Computed values

## amorphous indium gallium zinc oxide with an atomic ratio of In:Ga:Zn = 1:3:2, Zn atom (with a share of the trapped electrons; neighbours O at 1.97 and 2.02 Å; nearest metal In at 2.72 Å; 1.66 Å from the defect) at an O vacancy (charge 0; the missing O was bonded to 1 In, 1 Ga and 1 Zn; nearest metals Zn at 1.7 Å, In at 2.0 Å, Ga at 2.6 Å, Zn at 3.2 Å and Ga at 3.6 Å)
HSE06 on r2SCAN geometries results
remark: such values missed their lab check; a learned potential made the glass
quadrupole coupling C_Q of ⁶⁷Zn: 37.3 MHz
field-gradient asymmetry η: 0.38

## amorphous InGaZnO4 with a low mass density of 5.53 g cm⁻³, Zn atom (bonded to 4 O; 2.72 Å from the defect) at an O vacancy holding two H (charge +2; as one H on metal and a hydroxyl; the missing O was bonded to 1 In, 1 Ga and 1 Zn; nearest metals Zn at 1.9 Å, In at 2.1 Å, Ga at 2.7 Å, Zn at 3.4 Å and Zn at 3.4 Å)
DFT-r2SCAN results
remark: such values missed their lab check; a learned potential made the glass
quadrupole coupling C_Q of ⁶⁷Zn: 27.5 MHz
field-gradient asymmetry η: 0.31

## amorphous Ga-Zn oxide (Ga:Zn = 1:5), Zn atom (bonded to 4 O; 2.75 Å from the defect) at interstitial H (charge -1; as H on metal; nearest metals Zn at 1.6 Å, Zn at 2.7 Å, Zn at 2.8 Å, Zn at 3.0 Å and Zn at 3.2 Å)
DFT-r2SCAN results
remark: such values missed their lab check; a learned potential made the glass; usually not the lowest form at this charge; includes a lasting rearrangement of the glass
quadrupole coupling C_Q of ⁶⁷Zn: -32.6 MHz
field-gradient asymmetry η: 0.42

## amorphous In-Ga-Zn oxide (In:Ga:Zn = 1:1:4), Zn atom (bonded to 4 O; 2.51 Å from the defect) at interstitial H (charge +1; as a hydroxyl; nearest metals Zn at 2.5 Å, In at 2.6 Å, Ga at 2.7 Å, In at 2.8 Å and Zn at 2.9 Å)
DFT-r2SCAN results
remark: such values missed their lab check; a learned potential made the glass
quadrupole coupling C_Q of ⁶⁷Zn: -15.7 MHz
field-gradient asymmetry η: 0.85

## non-crystalline In-Zn oxide of metal composition In:Zn = 1:3, Zn atom (bonded to 3 O; 3.08 Å from the defect) at interstitial H (charge -1; as a hydroxyl; nearest metals Zn at 2.3 Å, Zn at 2.4 Å, Zn at 2.5 Å, Zn at 2.7 Å and Zn at 2.9 Å)
DFT-r2SCAN results
remark: such values missed their lab check; a learned potential made the glass; it may ionize in a larger cell; metals trap two of the electrons, and in HSE06 such forms are almost never as stable as charge +1; includes a lasting rearrangement of the glass
quadrupole coupling C_Q of ⁶⁷Zn: 47.8 MHz
field-gradient asymmetry η: 0.45

## amorphous indium gallium zinc oxide with an atomic ratio of In:Ga:Zn = 4:2:3, Zn atom (bonded to 5 O; to 4 O without the defect; 3.36 Å from the defect) at an O vacancy holding one H (charge +1; as H on metal; the missing O was bonded to 1 In, 1 Ga and 2 Zn; nearest metals Zn at 1.8 Å, Zn at 2.1 Å, In at 2.5 Å, Ga at 2.9 Å and Zn at 3.4 Å)
DFT-r2SCAN results
remark: such values missed their lab check; a learned potential made the glass
quadrupole coupling C_Q of ⁶⁷Zn: 43.3 MHz
field-gradient asymmetry η: 0.51

## amorphous indium gallium zinc oxide with an atomic ratio of In:Ga:Zn = 3:1:2, Zn atom (bonded to 4 O; 2.07 Å from the defect) at an O vacancy (charge 0; the missing O was bonded to 1 In, 2 Ga and 1 Zn; nearest metals In at 1.7 Å, Ga at 2.0 Å, Zn at 2.1 Å, Ga at 2.2 Å and In at 3.7 Å)
DFT-r2SCAN results
remark: such values missed their lab check; a learned potential made the glass; it may ionize in a larger cell
quadrupole coupling C_Q of ⁶⁷Zn: -26.3 MHz
field-gradient asymmetry η: 0.85

## non-crystalline Ga-Zn oxide of metal composition Ga:Zn = 1:1, Zn atom (bonded to 4 O; 3.53 Å from the defect) at an O vacancy (charge 0; the missing O was bonded to 2 Ga and 1 Zn; nearest metals Ga at 1.4 Å, Zn at 1.8 Å, Ga at 2.1 Å, Ga at 3.3 Å and Zn at 3.3 Å)
DFT-r2SCAN results
remark: such values missed their lab check; a learned potential made the glass
quadrupole coupling C_Q of ⁶⁷Zn: -24.1 MHz
field-gradient asymmetry η: 0.67

## non-crystalline Ga-Zn oxide of metal composition Ga:Zn = 1:2, Zn atom (bonded to 4 O; 2.37 Å from the defect) at interstitial H (charge -1; as a hydroxyl; nearest metals Zn at 2.4 Å, Ga at 2.4 Å, Zn at 2.4 Å, Zn at 2.7 Å and Zn at 2.7 Å)
HSE06 on r2SCAN geometries results
remark: such values missed their lab check; a learned potential made the glass; metals trap two of the electrons, and in HSE06 such forms are almost never as stable as charge +1
quadrupole coupling C_Q of ⁶⁷Zn: 33.5 MHz

## amorphous indium gallium zinc oxide with an atomic ratio of In:Ga:Zn = 2:1:2, Zn atom (bonded to 5 O at 1.90 to 2.29 Å), quenched sample no. 4, free of defects
r2SCAN with semicore states results
remark: such values missed their lab check; a learned potential made the glass
quadrupole coupling C_Q of ⁶⁷Zn: 16.1 MHz

## amorphous In-Ga-Zn oxide (In:Ga:Zn = 1:3:6), Zn atom (bonded to 4 O; 3.62 Å from the defect) at an O vacancy holding one H (charge +1; as H on metal; the missing O was bonded to 2 Ga and 1 Zn; nearest metals Ga at 1.8 Å, Zn at 2.3 Å, Ga at 2.3 Å, Zn at 3.1 Å and Ga at 3.1 Å)
HSE06 on r2SCAN geometries results
remark: such values missed their lab check; a learned potential made the glass; the sign means little, as η is near 1
quadrupole coupling C_Q of ⁶⁷Zn: 18.9 MHz

## non-crystalline In-Zn oxide of metal composition In:Zn = 1:1, Zn atom (bonded to 4 O at 1.98 to 2.16 Å), quenched sample no. 3, free of defects
HSE06 on r2SCAN geometries results
remark: such values missed their lab check; a learned potential made the glass
quadrupole coupling C_Q of ⁶⁷Zn: 13.6 MHz

## amorphous indium gallium zinc oxide with an atomic ratio of In:Ga:Zn = 5:1:6, Zn atom (bonded to 4 O; 3.81 Å from the defect) at interstitial H (charge -1; as H on metal; nearest metals Zn at 1.7 Å, Zn at 1.8 Å, In at 2.6 Å, In at 2.9 Å and Ga at 3.0 Å)
HSE06 on r2SCAN geometries results
remark: such values missed their lab check; a learned potential made the glass; usually not the lowest form at this charge
quadrupole coupling C_Q of ⁶⁷Zn: -20.4 MHz